{"formula": "Sc5Ru4Au", "sg": "P4/mmm", "case": "(110) surface, 9.1 Å film", "xc": "r2SCAN-L", "work function [eV]": 3.98}
{"formula": "SnCa3", "sg": "No. 176", "case": "neutral Ca monovacancy, supercell of 24 atoms", "xc": "r2SCAN meta-GGA", "density of states within about 0.4 eV of the Fermi level [states/eV per atom]": 0.328}
{"formula": "Li2RbF3", "sg": "No. 139", "case": "(100)-oriented surface, 3.9 Å slab", "xc": "optPBE-vdW", "remark": "doubtful: it includes the strain energy of another functional's geometry", "surface energy [J/m²]": 0.50}
{"formula": "Pt3Nb2", "sg": "No. 71", "xc": "DFT (PBEsol)", "remark": "without LO-TO splitting", "top optical phonon [cm⁻¹]": 218}
{"formula": "GaMg3", "sg": "No. 59", "case": "neutral Ga monovacancy, supercell of 32 atoms", "xc": "DFT (PBEsol)", "density of states within about 0.4 eV of the Fermi level [states/eV per atom]": 0.392}
{"formula": "ZrTiSe4", "sg": "P2/m", "xc": "MS-B86bl", "density of states within about 0.4 eV of the Fermi level [states/eV per atom]": 0.184}
{"formula": "BaAg2Bi2", "sg": "P4/nmm", "case": "(100) surface, 4.9 Å film", "xc": "HSE12s", "remark": "doubtful", "density of states within about 0.2 eV of the Fermi level [states/eV per atom]": 0.234}
{"formula": "Pd4Cu5", "sg": "Immm", "xc": "MEAM (force field)", "lowest optical phonon at the zone centre (negative if imaginary) [cm⁻¹]": 55.75}
{"formula": "SnZrO4", "sg": "No. 15", "case": "(001)-oriented surface, 7.6 Å slab", "xc": "r2SCAN+rVV10", "electron affinity [eV]": 3.68}
{"formula": "VCr2Co3Rh2", "sg": "C2/m", "xc": "DFT (PBEsol)", "density of states within about 0.4 eV of the Fermi level [states/eV per atom]": 1.167, "spin polarisation near the Fermi level [%]": 18.48, "largest spin moment on one atom [μB]": 0.797, "energy of mixing from VCr2Rh5 and VCr2Co5 in the I4/mmm structure [meV/atom]": 30.69}
{"formula": "bismuth selenobromide", "case": "neutral Se monovacancy in a sheet, 36-atom host supercell, chemical potentials taken from the elemental phases", "xc": "DFT (PBEsol)", "defect formation energy [eV]": 1.84}
{"formula": "SrCuGe", "sg": "I41md", "case": "(110) surface, 6.1 Å film", "xc": "r2SCAN+D3(BJ)", "work function [eV]": 3.43}
{"formula": "Mn2CdBr6", "sg": "No. 12", "case": "sheet, 2 monolayers", "xc": "HSE06 hybrid DFT", "ionization potential [eV]": 7.35}
{"formula": "Pb3Mg2S4Se", "sg": "No. 166", "xc": "PET-MAD-S 1.6 (machine-learned potential)", "lowest optical phonon at the zone centre (negative if imaginary) [cm⁻¹]": 34.33}
{"formula": "Sn2Ni4CaSr", "sg": "No. 187", "xc": "HSE06 hybrid DFT", "density of states within about 0.4 eV of the Fermi level [states/eV per atom]": 0.470}
{"formula": "Zn15Cu", "sg": "No. 187", "case": "neutral Zn monovacancy (site 3 of 5), supercell of 48 atoms", "xc": "r2SCAN meta-GGA", "mean outward shift of the defect site's first shell of neighbours [Å]": -0.060, "largest shift of a host atom [Å]": 0.119}